Computed values

post-reaction complex for the gas-phase ligand metathesis IrF6 + SiCl4 → IrClF5 + SiCl3F, quartet state
functional: ωB97X-D3(BJ)
ΔS with respect to the free reactants at 298 K and 1 bar: -110.8 J/(mol K)
F–Cl distance for the extra bond between the two reactants: 4.04 Å
Mayer bond order (MBO) of the additional F–Cl bond linking the reactants: 0.15
Hirshfeld charge of the first reactant fragment: -0.19 e
Nα − Nβ on the first reactant fragment: 2.68

the reaction Ti(NH3)Br* → Ti(NH2)Br* + H* on N/Ti-terminated TiN(100)
functional: RPBE//rev-vdW-DF2
reaction barrier measured from the adsorbed reactant: 0.67 eV

[AuBr4]⁻ dissolved in water, square-planar geometry, singlet state
functional: ωB97M-V/SMD//B3LYP-D4 with 12 explicit outer waters
total charge on the outer waters from IAO population analysis: -0.13 e

gas-phase reaction GaCl3(thf) → GaCl3 + THF, thf: tetrahydrofuran
functional: ωB97M(2)//PBE0-D3(BJ)
remark: this method missed its lab check
bond-breaking enthalpy at 298 K: 120.0 kJ/mol

Nd-doped layered hexagonal AlN (8.33% of cation sites, layers held flat), σ = 0, single SQS configuration, Al44Nd4N48
functional: DFT (PBEsol)
remark: not checked against measurements
total energy relative to the wurtzite structure: 214.8 meV per formula unit

polar o-HfO2 with 6.25% of the cations replaced by Gd and 1.56% of the O sites left vacant as compensation, zero stress, single Hf30Gd2O63 SQS, homogeneous polarization switching via Pbcm, O ions crossing the cation planes
functional: r2SCAN+rVV10
remark: 4f levels left out
volume per cation site at the transition state: 32.86 Å³
calculated band-gap energy (at the transition state): 3.80 eV

the sublimation 1/2 Al2(OSiMe3)2H4(s) → AlC3H11OSi(g), molecular crystal, space group C2/c, 2 formula units per primitive cell
functional: r2SCAN-D4//rev-vdW-DF2
remark: the same calculation in rev-vdW-DF2 missed its lab check on differences between like compounds
static sublimation energy without vibrational contributions: 185.9 kJ/mol
sublimation enthalpy at 298 K from the static energy with a −2RT correction: 180.9 kJ/mol

an antiparallel bilayer of PtS2 on GaS in AbbA CbA stacking, sites lettered from the bottom, anions in capitals, strained to a common lattice
functional: optB86b-vdW
remark: not checked against measurements
VBM relative to the vacuum level above: -6.178 eV
conduction band minimum relative to the top vacuum level: -4.746 eV

a-Al2O3 (7.2 OH/nm²), HfCl4 adsorbed on a full inhibitor layer of butylphosphonic acid (bound by BuPO3H2 + OH* → PC4H10O3* + H2O; 5.4 per nm²), simulation cell cross-section 1.11 nm²
functional: r2SCAN+rVV10
remark: one patch of a glass that a learned potential made; the reference layer relaxed to a lower form; the slab has a lower form
smallest separation between an Cl atom of the molecule and an H atom of an inhibitor: 2.99 Å
precursor Hf height above the top non-hydrogen atom of the undisturbed layer: 0.5 Å
sum of the Bader net atomic charges over the adsorbed molecule: 0.01 e

a-InGaZnO4 (6.9 OH/nm²), O atom (in CO2; bonded to C, and to In of the surface) of reacted CO2 (turned into CHO3 (with OH from the slab, on In and Zn)), surface concentration Γ = 0.86 nm⁻²
functional: r2SCAN+rVV10
remark: one small patch, and a learned potential made the glass; the surface is metastable, as it has a lower form; other products may be lower
O-C bond distance: 1.27 Å
O–In bond length to the surface: 2.14 Å
height h above the top non-H atom of the adsorbate-free slab: 0.3 Å

indium zinc oxide (amorphous, 1 In per 1 Zn), Zn atom (bonded to 4 O at 1.87 to 2.30 Å), defect-free, melt-quenched sample 3
functional: LAK on r2SCAN geometries
remark: such values missed their lab check; a learned potential made the glass; the sign means little, as η is near 1
⁶⁷Zn NMR quadrupolar coupling parameter C_Q: 41.9 MHz

SnO2:Sb (P42/mnm, 4.17% of the Sn sublattice, [Sb] = 1.1×10²¹ cm⁻³), non-SOC calculation, ordered array of neutral impurities, host at its undoped r2SCAN lattice constants
functional: r2SCAN meta-GGA
remark: the same calculation in HSE06 missed its lab check
calculated Δ(EC − EV) on doping for the host-like band edges: -0.132 eV

pristine molybdenum (110) substrate, Sn atom (bonded to 4 Mo of the surface) of reacted SnCl4 (split into Sn (on Mo) and 4 × Cl (on Mo)), surface concentration Γ = 0.89 nm⁻²
functional: PBEsol ΔSCF on r2SCAN+rVV10 geometries
remark: its lab check passed, but had no case like this; its calibration, in a metal, may not carry over; other products may be lower
Sn 3d5/2 core-level binding energy (CLBE, Fermi-level reference, aligned to one measured peak): 484.19 eV

gas-phase dissociative electron attachment e⁻ + SbHMe2 → SbHMe⁻ + CH3
functional: ωB97M-V//ωB97X-D3(BJ)
remark: not checked against measurements
thermochemical threshold Eth(0 K): 1.39 eV

an adlayer of NH2 on Si-terminated tetragonal MoSi2(112), 1.24 nm² cell
functional: rev-vdW-DF2
remark: the surface itself rearranges; may be far too high, as forms that rebuild the surface were set aside
work function of the adsorbate-covered surface at 16.1 per nm²: 2.52 eV
average net Bader charge on each adsorbate at 16.1 nm^-2: -0.79 e

gaseous Sn(allyl), name: (allyl)tin
functional: ωB97X-D3(BJ)
zero-point energy EZP: 1.887 eV

adsorbed layer of Br atoms on Si-terminated Mo3Si(110), cell cross-section 1.35 nm^2
functional: r2SCAN+rVV10//rev-vdW-DF2
remark: not checked against measurements; the surface itself rearranges; lies above a mixture of thinner and denser layers in rev-vdW-DF2
E_f per adsorbate at 9.6 nm⁻² (average, referenced to Br2(g)): -1.44 eV

clean (111) surface of platinum, reaction Hf(NMe2)4 → Hf(NMe2)3* + NMe2* (Hf(NMe2)4 = tetrakis(dimethylamido)hafnium) at a full inhibitor layer of butanethiol (bound by BuSH → C4H9S* + ½ H2; 5.4 per nm²), less one molecule per cell,, 1.67 nm² surface unit cell, gas-phase pressure of 10 Pa
functional: transition-state theory on optB88-vdW//r2SCAN+rVV10
remark: not checked against measurements; a surface atom is drawn up, over an unknown barrier; an unconfirmed saddle; the inhibitors move aside, over an unknown barrier; the product can fall back, so it assumes a further step that takes 1 s; with estimated vibrations
lg(r_net / s⁻¹) per site, competing pathways excluded, T = 150 °C: -32.7
lg(r_net / s⁻¹) per site, competing pathways excluded, T = 250 °C: -30.0
lg(r_net / s⁻¹) per site, competing pathways excluded, T = 350 °C: -28.1

Ce-doped polar orthorhombic ZrO2 (Pca2₁) with Ce on 6.25% of cation sites, (001) thin film, in-plane biaxial strain +1%, one Zr30Ce2O64 quasirandom supercell, homogeneous ferroelectric switching along the polar/spacer layer-exchange path
functional: DFT (PBEsol)
remark: the same calculation in r2SCAN+rVV10 missed its lab check; real films switch at far lower fields
intrinsic coercive field for forward switching, from the steepest slope of the energy path: 8.4 MV/cm
intrinsic Ec from the steepest slope of the path (backward): 8.3 MV/cm

argon–gallium neutral-atom pair in isolation, lowest-energy state found, with respect to the isolated atoms
functional: scalar-relativistic CCSD(T)
remark: not checked against measurements
interatomic potential at 2.6 Å: 0.331 eV
interatomic potential at 2.8 Å: 0.152 eV
interatomic potential at 3 Å: 0.057 eV
interatomic potential at 3.25 Å: 0.003 eV

gas-phase dissociation Ge(OH)(OtBu) → Ge(OH) + OtBu
functional: PBE0-D3(BJ)//ωB97X-D3(BJ)
remark: not checked against measurements
0 K bond dissociation energy: 3.87 eV

gas-phase dissociative electron attachment e⁻ + SH(NEt2) → SH⁻ + NEt2
functional: CCSD(T)//ωB97X-D3(BJ)
remark: not checked against measurements
thermochemical threshold Eth(0 K): 0.25 eV

the third transition state in the aqueous cleavage of the Si-O bond of SiF-O at a corner of the cage Si4O6, whose other corners bear H (a cluster model of SiO2) by H3PO4, 3 further explicit waters, etchant at 1 mol/L, associative path; at this point: H transfer
functional: ωB97M-V/SMD//B3LYP-D4
Wiberg bond order (WBO) of the silicon–oxygen bond to the leaving group: 0.43
IAO charge on the central Si atom: 1.86 e
IAO atomic charge on the departing O atom: -0.88 e

a-SiC:H with 42 at.% H (modeled as Si40C44H60), reaction Si-H + H2O → Si-OH + H2 of one molecule with one Si-H bond, at one 1.49 Å bond selected for a low transition-state energy, attacked Si coordinated by H (1.49 Å) and three C (1.86, 1.90 and 1.92 Å), leaving H by 1 Si
functional: transition-state theory on r2SCAN+rVV10
remark: not checked against measurements; the glass is a bond-switching model; no tunnelling or back reaction
log₁₀ A (pre-exponential factor A in s⁻¹, with zero-point correction, 900 °C): 11.6